Simulation summary

According to PBEsol on r2SCAN+rVV10 geometries, anatase-type TiO2 ((001) film at +3% biaxial strain, space group P41212, the ideal anatase cell's axes a ≤ b) (remark: not checked against measurements) has a mean Born dynamical charge of titanium in the a direction of 6.25 e, an average Ti Born charge Z* parallel to b of 6.25 e, a Born effective charge along c averaged over all Ti ions of 5.89 e, a mean Born dynamical charge of oxygen in the a direction of -3.13 e, an average O Born charge Z* parallel to b of -3.13 e and a Born effective charge along c averaged over all O ions of -2.94 e.

According to ωB97M-V//r2SCAN+rVV10, SiMe3(OMe) adsorbed on fluorinated monoclinic HfO2(-111), with 18.3 F per nm² (coverage 0.76 per nm², intact) (remark: not checked against measurements; the surface is metastable, as it has a lower form; a bond of the surface opens) has an electronic adsorption energy ΔE_ads, exothermic negative of -1.34 eV.

According to RPBE ΔSCF on r2SCAN+rVV10 geometries, a surface Ru atom (bonded to H and 9 Ru; level with the adsorbate-free surface's top heavy atom; one of 2 alike) beside reacted trisilylamine (split into H6NSi3 (on Ru) and 3 × H (on Ru)) on pristine Ru(0001) (coverage 0.99 per nm²) (remark: its lab check passed, but had no case like this; other products may be lower) has an E_B(Ru 3d5/2) (E_F = 0, calibrated to one experimental line) of 279.70 eV and a Ru 3d5/2 binding energy shift relative to the substrate peak of -0.29 eV.

According to ωB97X-D3(BJ), gaseous La(iPr-fmd)⁻ (doublet, anion of: (N,N'-diisopropylformamidinato)lanthanum) has a Hirshfeld atomic charge of La of -0.48 e, a Hirshfeld charge on the N,N'-diisopropylformamidinato ligand of -0.52 e, a La Hirshfeld spin population of 0.86 and a Hirshfeld spin population on the N,N'-diisopropylformamidinato ligand of 0.14.

According to transition-state theory on optB88-vdW//r2SCAN+rVV10, the reaction Hthd → thd* + H* (by O-H scission; Hthd = 2,2,6,6-tetramethyl-3,5-heptanedione (enol)) on bare Cu(111) (1.48 nm² cell, gas at 10 Pa) (remark: r2SCAN+rVV10 missed its lab check on sticking probabilities; assumes that the H is carried off) has a log10 of the site-normalised net rate (s⁻¹) at 150 °C, parallel reactions not considered of -1.4, a log10 of the site-normalised net rate (s⁻¹) at 250 °C, parallel reactions not considered of -1.1, a log10 of the site-normalised net rate (s⁻¹) at 350 °C, parallel reactions not considered of -0.9 and a log10 of the site-normalised net rate (s⁻¹) at 450 °C, parallel reactions not considered of -0.7.

According to ωB97M-V/SMD//B3LYP-D4 with no outer waters, the aqueous conversion of [Fe(NH3)5(H2O)]²⁺ (octahedral, quintet) to [Fe(NH3)5(H2O)]²⁺ (octahedral, singlet) (remark: not checked against measurements) has a standard Gibbs free energy change at 25 °C of 52.9 kJ/mol.

At the LDA level, anti-aligned bilayer PtSe2 under interlayer sliding (initial stacking AbC AcB, final stacking AbC BaC) (at -4% biaxial strain, sites lettered from the bottom, anions in capitals) (remark: not checked against measurements; the LDA lacks long-range dispersion) shows an interlayer binding energy of 14.26 meV Å⁻².

At the r2SCAN level, the complex formed by a native O interstitial and a native O interstitial (O_i–O_i) in cubic Y2O3 (Ia-3) (in its lowest form at each charge) (remark: the pair may not be bound; not checked against measurements) shows a relaxation volume for q = +2, E_F at the VBM of 18.4 Å^3 and a relaxation volume of the defect with charge +2, electron chemical potential at the CBM of 27.1 Å^3.

According to HSE06 on r2SCAN geometries, a Ga atom (neighbours O at 1.80, 1.82, 1.85 and 2.01 Å; nearest metal Zn at 2.87 Å; 2.4 Å from the defect) at interstitial H (charge +1; as a hydroxyl; nearest metals Ga at 2.4 Å, In at 2.6 Å, In at 2.6 Å, Zn at 2.7 Å and Zn at 2.9 Å) in amorphous InGaZnO_x (In/Ga/Zn molar ratio 1/3/6) (remark: such values missed their lab check; a learned potential made the glass) has a ⁷¹Ga quadrupole coupling C_Q (eQV_zz/h) of 30.8 MHz and an asymmetry η_Q of the quadrupole coupling tensor of 0.27.

According to r2SCAN on HSE06 geometries, a substitutional Zn impurity at the Si site (ZnSi) in 4H-SiC (P63mc) (4H polytype, charge 0, spin 1, on the hexagonal site of Si, about Cs symmetry, nucleus: C with 4 Si at 1.89 to 1.90 Å, 2.95 Å from the atom with the most spin) has a site spin magnetisation (Voronoi-cell integration) of 0.051 electrons.

According to r2SCAN on r2SCAN+rVV10 geometries, a Cl atom (bonded to Zr; accepting an H bond from O; one of 4 alike) of intact adsorbed ZrCl4 on TiN(111), with a full layer of O in the places of the next N, and H on one O in three (coverage 1.08 per nm²) (remark: an idealized termination) has a ground-state q_Bader(Cl) of -0.63 e, a Bader atomic charge q(Cl) in the core-hole final state, hole charge counted of 0.03 e, an adsorbate Bader electron gain in the core-hole state (overstates charge transfer) of 0.50 and a highest minus lowest initial-state Cl 2p3/2 core-level shift (CLS) among like atoms of 0.34 eV.

At the ωB97M-V//ωB97X-D3(BJ) level, gaseous Ge(OEt)⁻ (triplet, anion of: ethoxogermanium) (remark: the singlet is spin-contaminated, so the true gap is probably about twice this) shows a singlet–triplet electronic energy gap (E_S − E_T) of 0.18 eV.